First-principles data

Formula; Theory; Computed band gap Eg [eV]; measured
diamond (C); HSE06@PBE; 5.3; band gap 5.5 eV (diamond, bulk)